Simulation summary

| crystal | space group | system | theory | remark | result |
|---|---|---|---|---|---|
| PtFeSi | P63/mmc, hexagonal | - | PET-OMat-S (machine-learned potential) | without LO-TO splitting | highest Γ-point phonon frequency 317 cm⁻¹ |
| PbSb2S4 | R-3m, rhombohedral | - | r2SCAN+rVV10 | - | electron effective mass 0.24 m_0 |
| LaYO2Te | I4mm | - | GGA-PBEsol | - | bulk modulus B_0 79 GPa |
| Cr2CdSrO8 | I-4m2, tetragonal | - | SCAN+rVV10 | - | calculated smallest valence-to-conduction band gap at the same k-point 2.532 eV |
| BiSnSe3 | R-3, rhombohedral | - | HSE06+D3 | - | calculated smallest valence-to-conduction band gap at the same k-point 0.642 eV |
| ZnCa4Se5 | R-3m, rhombohedral | - | r²SCAN | - | ΔE_f -1.93 eV/atom |
| Zn4NiAgGa2 | P4/mmm | - | r²SCAN | - | volume 14.8 Å³/atom |
| In4As3Sb | P-4m2, tetragonal | - | LDA | doubtful: it includes the strain energy of another functional's geometry | ΔE_f -0.15 eV/atom |
| BiNb2S6 | C2/m, monoclinic | (001) plane strained biaxially by -1% | r²SCAN | - | d_max from Nb to its first coordination shell 2.523 angstrom; out-of-plane strain normal to (001) 0.895 % |
| Ti2Ir2Zn | P4/mbm | - | r²SCAN | - | electronic DOS in a window of about ±0.2 eV centered on the Fermi energy 0.664 states/eV per atom |
| CrCaO3 | Pm-3m, cubic | - | r²SCAN | not the ground state | volume 10.6 Å³/atom |
| CuMgRbTe2 | I-4m2, tetragonal | uniaxial strain ε = +2% along [110] | r²SCAN | - | volume 30.3 Å³/atom |
| Mg3Hg5S8 | R3m | at 3 GPa | mBJ | - | calculated E_gap 1.42 eV |
| Au4NbMg3 | P4/mmm, tetragonal | - | MACE-MPA-0 (machine-learned potential) | without LO-TO splitting | highest Γ-point phonon frequency 252 cm⁻¹ |
| Ag5Pt3 | P4/mmm, tetragonal | - | LDA | - | volume 15.5 Å³/atom |
| PdMnFe2 | Fm-3m, cubic | - | MS-PBEl | - | electronic DOS in a window of about ±0.2 eV centered on the Fermi energy 0.917 states/eV per atom; average Fermi velocity 2.950 10⁵ m/s; spin polarization near E_F -70.69 %; maximum local spin moment 3.213 Bohr magnetons |
| AgNCO | Cmcm | - | rVV10 | - | volume 15.3 Å³/atom |
| AlFeRuTa | F-43m, cubic | - | N12 | without LO-TO splitting | highest Γ-point phonon frequency 372 cm⁻¹ |
| CSe2 | P42/mnm | - | rVV10 | - | volume 29.8 Å³/atom |
| Ir8HfMg3 | P3m1, trigonal | - | GGA-PBEsol | - | calculated E_gap 0.00 eV |
| MoSiC2 | P-4m2, tetragonal | 5 GPa | LDA | without LO-TO splitting | highest Γ-point phonon frequency 747 cm⁻¹ |
| Ga4Al3P3As4 | Imm2 | - | GGA-PBEsol | - | electron effective mass 0.27 m_0 |
| Cd2Ge2PAs3 | C2, monoclinic | - | M06 | - | calculated E_gap 1.17 eV |
| MnCuSrGe2 | F222, orthorhombic | I-4m2-ordered | r²SCAN | - | volume 19.4 Å³/atom |